DFT results

| Crystal | Symmetry | Functional | Remark | Transverse elastic wave velocity in the polycrystal [km s⁻¹] | θ_D from elastic constants [K] |
|---|---|---|---|---|---|
| RuCo4Rh4 intermetallic | Cm | MACE-MPA-0 (machine-learned potential) | - | 3.387 | 478.1 |
| BaRa3F8 | Pm-3m | DFT (r2SCAN) | - | 1.909 | 229.9 |
| ordered Ba0.5Sr0.5Tl2S2 | P2/m | BEEF-vdW | - | 1.277 | 130.0 |
| Ag2Au6Sn | Imm2 | SevenNet-l3i5 (machine-learned potential) | - | 0.614 | 78.56 |
| palladium platinum telluride (Pd4PtTe) | C2/m | DFT (PBEsol) | - | 1.622 | 218.9 |
| CrPd8 intermetallic | I4/mmm | DFT (r2SCAN) | not the ground state | 2.058 | 281.5 |
| Sc8P2As2BiSb3 | C2/m | PET-OMat-S (machine-learned potential) | - | 2.709 | 317.2 |
| ordered Mg0.25Hg0.25Zn0.5Te0.25Se0.75 | P1 | PET-MAD-S 1.6+D3(BJ) (machine-learned potential) | - | 1.902 | 213.7 |
| Ba2Na2SeSF2 | Imma | PET-MAD-S 1.6 (machine-learned potential) | - | 2.311 | 267.3 |
| Y6AsBi3Sb2 | C2 | SevenNet-l3i5 (machine-learned potential) | - | 1.940 | 207.6 |
| BaSrZrMnO6 | F-43m | DFT (r2SCAN) | not the ground state | 4.259 | 601.5 |
| Ta6CuPd3 intermetallic | Amm2 | EAM (force field) | - | 1.831 | 238.7 |